r2SCAN gives Ba substituting for Ca in CaZr2TeO8 [Cmmm] (1 in 4) an a-axis length of 6.759 Å, a b-axis length of 6.978 Å, a cell length c of 6.680 Å, a mean dopant-site bond length (CN = 6) of 2.483 Å and a change in average atomic volume of 2.436 %.
r2SCAN predicts that LaNiRuGe$_2$ [I$\bar{4}$m2] has an a-axis length of 4.098 Å and a cell length c of 10.78 Å.
r2SCAN predicts that RuCu$_3$Al$_8$ [Pm$\bar{3}$m] has an a-axis length of 5.778 Å.
HSE06 gives the Sb$_{P}$ defect (site 2 of 2) in CaP [P$\bar{6}$2m] (1 in 36) an a-axis length of 7.667 Å, a cell length c of 5.731 Å, an average distance from the dopant site to its nearest neighbor of 2.579 Å and a change in average atomic volume of 0.952 %.